DFT results

compound & space group & case & method & remark & result \\
\hline
a free-standing (100) film of 8 cation layers cut from tetragonal (P42/nmc) HfO2 & - & indexed on a 3.6 × 3.6 × 5.2 Å cell, with 3 × (O added as a peroxide) on each face per 37 Å² cell & r2SCAN+rVV10 & not checked against measurements; it may have no barrier to the lower form; only metastable & effective CN in cation plane 1, counted from the surface of higher vacuum energy 6.8; effective CN in cation plane 2, counted from the surface of higher vacuum energy 7.2; effective CN in cation plane 3, counted from the surface of higher vacuum energy 6.8; effective CN in cation plane 4, counted from the surface of higher vacuum energy 6.9; effective CN in cation plane 5, counted from the surface of higher vacuum energy 6.8; effective CN in cation plane 6, counted from the surface of higher vacuum energy 7.3 \\
SiMe3(NHSiMe3) adsorbed on bare Ge(100), with buckled dimers (p(2×2)) & - & non-dissociative adsorption, θ = 0.78 nm⁻² & r2SCAN+rVV10 & - & total Bader charge summed over the adsorbate atoms, net of nuclear charge 0.07 e; shift in the local vacuum level above the surface upon adsorption -1.11 eV \\
5-layer stack of MoS2 in AbA CaC BcB CaC AbA stacking & - & anion positions in capital letters, lowest atomic plane first & rev-vdW-DF2 with spin-orbit coupling & not checked against measurements & V_2 − V_1 (mean electrostatic potential at each layer's atoms, layers numbered from the bottom) 71.2 mV; V_3 − V_2 (mean electrostatic potential at each layer's atoms, layers numbered from the bottom) 61.9 mV; V_4 − V_3 (mean electrostatic potential at each layer's atoms, layers numbered from the bottom) -61.9 mV; V_5 − V_4 (mean electrostatic potential at each layer's atoms, layers numbered from the bottom) -71.2 mV \\
anti-ReO3 copper(I) nitride & - & - & rev-vdW-DF2 & not checked against measurements & enthalpy of formation at 298 K from solid Cu and N₂ gas at 1 bar (harmonic approximation) 0.263 eV per atom \\
O_S point defect in unsupported puckered 2D SnS & - & - & DFT-HSE06 & the defect holds the carrier little better than the perfect sheet does; the same atoms are lower as another defect; such values missed their lab check & trap level E_t − E_v (0/2−) 2.32 eV; trap depth E_c − E_t (0/2−) -0.09 eV; (0/-2) charge transition level relative to the vacuum level -2.89 eV \\
Al₂O₃ (aluminum oxide) & R3̄c & corundum structure, uniaxial compression along [101̄0], all other stress components relaxed & DFT-r2SCAN & - & transverse strain ε_⊥ orthogonal to [1̄21̄0] and the load under an applied compressive strain of 12% 2.9 %; transverse strain ε_⊥ orthogonal to [1̄21̄0] and the load under an applied compressive strain of 14% 3.5 %; transverse strain ε_⊥ orthogonal to [1̄21̄0] and the load under an applied compressive strain of 16% 4.1 %; transverse strain ε_⊥ orthogonal to [1̄21̄0] and the load under an applied compressive strain of 18% 4.9 % \\
bare anatase TiO2(101) & - & recoil ejection of O from the surface, O sitting 0.64 Å below the top atom, 3-fold coordinated to substrate Ti, one run after a 10.32 eV kick straight out along the normal, lateral cell area 1.16 nm², 0 K & r2SCAN molecular dynamics & - & peak restoring force on O 5.76 eV/Å; outward normal displacement of O at peak force 1.25 Å; exit angle relative to the surface normal as the oxygen breaks free 2 °; surface-parallel component of the O kinetic energy at escape 0.00 eV; kinetic energy E_k of the slab as the oxygen atom comes free of the surface 0.44 eV; largest slab-atom displacement at the moment the ejected O comes clear 0.29 Å \\
Cl transfer from adsorbed MoOCl₄ to the Mo/Si-terminated tetragonal MoSi₂(110) surface to give MoOCl₃* and Cl* & - & - & RPBE//rev-vdW-DF2 & this method puts whole depositions too far uphill & energy of reaction with all species adsorbed separately -0.71 eV \\
gas-phase reaction SnH3(tBu) → SnH4 + Me2C=CH2 & - & - & r2SCAN-D4//PBE0-D3(BJ) & not checked against measurements & ΔrH(298 K) 79.6 kJ mol⁻¹ \\
WSi₂ (tungsten disilicide) & I4/mmm & vacancies created by randomly removing Si atoms, 12.2 defects per 100 lattice sites, i.e. 18% of the Si sublattice & DFT-PBEsol & a cell changed shape, which a film might not allow & electronic density of states at the Fermi energy, N(E_F) 0.46 states/(eV atom) \\
amorphous SiO₂ surface with 4.1 fluorine atoms per square nanometer & - & etch step (*O)2SiF2 + H(g) → (*O)SiHF2 + *O• (H• breaking the Si-O back bond, from the Si side), initial bond lengths of one Si at the site: Si–F 1.56, 1.58 Å and Si–O 1.60, 1.61 Å, 1.60 Å bond cleaved, 1.45 nm² cell & r2SCAN+rVV10 & one edge is a state of the slab's back; one patch of a glass that a learned potential made; one site of one small amorphous model; the surface is metastable, as it has a lower form & slab HOMO energy vs. vacuum before the reaction step -8.84 eV; energy of the lowest unoccupied state of the initial slab, referenced to vacuum -2.35 eV \\
wurtzite aluminum nitride & P6₃mc & sodium replacing aluminum, global-minimum configuration found for each charge state & DFT-HSE06 & not checked against measurements & relaxation volume (charge state -2, electron reservoir at the VBM) 10.3 Å^3; relaxation volume ΔV_rel of the -2 charge state, Fermi energy at the conduction band edge -3.6 Å^3; dE_f/dε_∥ ((001) biaxial strain, tension positive, charge state -2, E_F = E_VBM) -452 meV/%; formation energy strain slope, uniaxial tension ∥ [100], q = -2, E_F − E_VBM = 0 -160 meV/% \\
N adatom on NH₂/H-terminated Si(100)-(2×1) (one of each per dimer, all NH₂ on the same side of the row) & - & 0.85 adsorbates per nm² & rev-vdW-DF2//r2SCAN+rVV10 & not checked against measurements; the gap nearly closes, so it's sensitive to the cell and method; a bond of the surface opens & adsorption energy (negative if bound) -5.30 eV; E_ad referenced to 0.5 N₂ -0.14 eV \\
amorphous In-Ga-Zn oxide (In:Ga:Zn = 1:2:1) & - & Zn atom (with a share of the trapped electrons; neighbours O at 1.96, 2.02 and 2.09 Å; nearest metal Zn at 2.55 Å; 1.59 Å from the defect) at an O vacancy (charge 0; the missing O was bonded to 1 Ga and 3 Zn; nearest metals Zn at 1.5 Å, Zn at 1.6 Å, Zn at 1.6 Å, Ga at 2.7 Å and In at 3.5 Å) & HSE06 ΔSCF on r2SCAN geometries & not checked against measurements; a learned potential made the glass & core-electron binding energy shift ΔCEBE of Zn 2p from the Zn mean in the defect-free film -0.26 eV \\
amorphous In-Ga-Zn oxide (In:Ga:Zn = 2:1:3) & - & O atom (bonded to 1 Ga and 3 Zn; 2.93 Å from the defect) at interstitial H (charge -1; as a hydroxyl; nearest metals Zn at 2.5 Å, Zn at 2.6 Å, In at 2.7 Å, In at 2.9 Å and Zn at 2.9 Å) & DFT-r2SCAN & such values missed their lab check; a learned potential made the glass; it may ionize in a larger cell; metals trap two of the electrons, and in HSE06 such forms are almost never as stable as charge +1; the sign means little, as η is near 1 & ¹⁷O quadrupolar coupling constant C_Q 4.63 MHz; asymmetry parameter of the nuclear quadrupole interaction 0.96 \\
gaseous Ge(tBu)Cl3⁻ & - & doublet, anion of: (tert-butyl)trichlorogermane & ωB97X-D3(BJ) & - & Ge(center)–C(ligand) distance 2.015 Å; center-to-ligand d_min(Ge–Cl) 2.239 Å; max. central atom-ligand distance d(Ge-Cl) 2.396 Å; smallest angle between Ge–C and Ge–Cl bonds at the same Ge atom 99 °; maximum bond angle θ(C-Ge-Cl) 102 °; smallest angle between two Ge–Cl bonds at the same Ge atom 103 ° \\
gas-phase dissociative electron attachment e⁻ + ScH(vinyl)2 → Sc(vinyl)2⁻ (rearranged) + H & - & - & ωB97M-V//ωB97X-D3(BJ) & not checked against measurements & thermochemical threshold at 0 K 2.73 eV \\
three-coordinated Si bonded to one Ge, one O and one Si near the interface of HfO₂/SiO₂ on Si₀.₅Ge₀.₅(001) biaxially strained to Si & - & 0.7 Å into the Si0.5Ge0.5 from interface 1, the upper (001) face of Si0.5Ge0.5 against SiO2, total charge 0, reaction: Si• + HF → Si-F + H & DFT-HSE06 & one path at one site in one model; the released atom ends up bonded, not free; an end point may not be fully relaxed; not checked against measurements & initial-state energy, E_IS, with the lone neutral dangling bond and HF in the gas phase as the energy zero -0.02 eV; saddle-point energy relative to the neutral dangling bond and HF at infinite separation 1.01 eV; FS energy referenced to the separated reactants, neutral dangling bond and gas-phase HF -0.65 eV; asymptotic reaction energy (separated reactants to separated products) -0.03 eV \\
isolated slab with 6 metal-atom layers built from bulk P42/nmc Hf₀.₅Zr₀.₅O₂ in the (001) orientation & - & indices in the a, b, c = 3.6, 3.6, 5.2 Å setting, Hf/Zr alternating plane by plane, after adsorption of 2 H₂O per side per 26 Å² cell & HSE06 on r2SCAN+rVV10 geometries & not checked against measurements; it may have no barrier to the lower form; sensitive to the arrangement of H; only metastable & magnitude of the vacuum potential step across the slab 0.00 eV; change in ionization potential relative to the bare film (from the bulk VBM, averaged over both surfaces) -1.65 eV \\
a shorted capacitor of polar (Pca21) HfO2 (001) between B-ended TiB2(0001) electrodes & - & 8 cation planes thick, AlB2-type TiB2 strained to fit the film, abrupt single-domain model, polarization counted from cubic fluorite, at the interface that the polarization points away from & r2SCAN+rVV10 & not checked against measurements & O(film)–B(electrode) contacts per unit interface area 11.5 per nm²; shortest distance from a film oxygen atom to an electrode boron atom 1.46 Å; mean interfacial bond length between film O and electrode B 1.50 Å; Hf(film)–B(electrode) contacts per unit interface area 19.1 per nm²; shortest distance from a film hafnium atom to an electrode boron atom 2.67 Å; mean interfacial bond length between film Hf and electrode B 2.88 Å \\
LaPdPb & P-62m & r2SCAN structure & r2SCAN + Boltzmann transport with a constant mean free path & this method missed its lab check; the bands' parts of the mean Hall coefficient nearly cancel, so unequal scattering could change even its sign; so anisotropic that a polycrystal's value can lie far from the mean & 295 K Hall concentration (unsigned, from the mean Hall coefficient) 1.17 ×10²² cm⁻³; Hall mobility per nm of mean free path at 295 K 1.29 cm²/Vs \\
one Cd atom on free-standing monolayer 1H-WS2 with one W vacancy & - & - & RPBE on r2SCAN+rVV10 geometries & the same calculation in r2SCAN+rVV10 missed its lab check & adsorption energy at the most stable site, relative to the isolated atom (positive = bound) 0.81 eV; energy relative to an adatom on the pristine sheet at its deepest site -0.96 eV \\
[Ge(C₆H₅O₇)(OH)₂(H₂O)]- in aqueous media & - & octahedral, singlet, ligand bound by 1 alcohol O and 2 carboxyl O, protonated at carboxyl O; ligand, in any protonation state: citrate & B3LYP-D4/C-PCM with no outer waters & - & oxygen–hydrogen bond length for the most positive hydrogen 0.973 Å; zero point energy E_ZP 451.6 kJ mol⁻¹; coordination number of Ge 6 \\
a parallel bilayer of CdI2-type CaCl2 on InSe in AbbA CaB stacking & - & sites lettered from the bottom, anions in capitals, strained to a common lattice & optB86b-vdW & not checked against measurements & VBM energy with the top-side vacuum level set to zero -6.054 eV; conduction band edge with respect to the vacuum level above the slab -4.517 eV \\
vapor-phase AlH₂(SH) splitting into neutral AlH₂ and SH fragments & - & - & PBE0-D3(BJ)//ωB97X-D3(BJ) & not checked against measurements & bond dissociation energy at 0 K 4.01 eV \\
cubic BAs & F-43m & Cl on As's site, neutral, 2 unpaired electrons, 1e20 defects/cm³ & HSE06 (partly with r2SCAN force constants) + T-matrix and Boltzmann transport & the same calculation in r2SCAN missed its lab check; leaves out scattering by the defect's spin or reorientation; from a small supercell, whose images affect the defect strongly & average defect scattering rate of 1.5 THz phonons from the force-constant difference alone 0.70 ns⁻¹; average defect scattering rate of 2 THz phonons from the force-constant difference alone 2.9 ns⁻¹; average defect scattering rate of 3 THz phonons from the force-constant difference alone 42 ns⁻¹; average defect scattering rate of 4 THz phonons from the force-constant difference alone 110 ns⁻¹; average defect scattering rate of 6 THz phonons from the force-constant difference alone 61 ns⁻¹; average defect scattering rate of 8 THz phonons from the force-constant difference alone 69 ns⁻¹ \\
aqueous-phase [As(H₂PO₄)(OH)₂] & - & trigonal pyramidal, singlet, ligand bound by 1 phosphoryl O, protonated at phosphoryl O ×2; ligand, in any protonation state: phosphate & B3LYP-D4/C-PCM with no outer waters & - & oxygen–hydrogen bond length for the most positive hydrogen 0.974 Å; zero point energy E_ZP 175.7 kJ mol⁻¹; coordination number of As 3 \\
beta-silicon nitride & - & mercury replacing silicon, total magnetic moment 2 μB for q = 0 and 1 μB for q = -1 & HISS & this method missed its lab check & trap level E_t − E_v (0/−) 1.27 eV; trap depth E_c − E_t (0/−) 5.36 eV \\
non-crystalline Ga-Zn oxide of metal composition Ga:Zn = 1:5 & - & Ga atom (bonded to 4 O; 3.84 Å from the defect) at an O vacancy (charge 0; the missing O was bonded to 1 Ga and 3 Zn; nearest metals Zn at 1.3 Å, Zn at 1.6 Å, Zn at 1.8 Å, Ga at 2.3 Å and Zn at 3.3 Å) & LAK on r2SCAN geometries & such values missed their lab check; a learned potential made the glass; the sign means little, as η is near 1 & ⁷¹Ga quadrupole coupling C_Q (eQV_zz/h) -4.4 MHz \\
Cl-terminated Si₀.₅Ge₀.₅(100)-(2×1) surface with one Cl per dimer atom & - & etch step Cl2(g) → Cl (held as an anion, near the surface but with no covalent bond to it) + Cl (on the site's own Si and its neighbour Ge), with the surface's Si-Ge parted (the first reaction of Cl2 near the Si-Si back bond of (*Ge)(*GeCl)(*Si)SiCl), 1.22 nm² surface cell & HSE06-D3(BJ)//r2SCAN+rVV10 with a ωB97M-V cluster correction & r2SCAN+rVV10 missed its lab check on barriers; another bond may react more easily; one random arrangement of the alloy & activation energy from the adsorbed state 0.92 eV; E_TS relative to the separated reactants 0.74 eV; reverse barrier 0.53 eV; overall barrier height, max(E_j − E_i) for state j after state i 0.92 eV \\
intermediate local minimum on the PES of the gas-phase insertion ZrF₄ + SiCl₂ → Zr(SiCl₂F)F₃ & - & 2S+1 = 1, both reactant-side and product-side bonds present & ωB97X-D3(BJ) & - & Zr–F distance (bond broken in the reaction) 2.30 Å; Mayer bond order of the Zr–F bond broken in the reaction 0.24; Zr-Si bond distance (bond that forms during the reaction) 3.14 Å; Mayer bond order of the new Zr–Si bond made by the reaction 0.04; Si-F bond distance (bond that forms during the reaction) 1.73 Å; Mayer bond order of the new Si–F bond made by the reaction 0.78 \\
dissociation of adsorbed SiH₂CH₃ into adsorbed SiHCH₃ and an adsorbed H atom on Si-terminated PtSi(011) (axes b < a < c) & - & - & r2SCAN+rVV10//rev-vdW-DF2 & not checked against measurements & energy of reaction with all species adsorbed separately -0.37 eV \\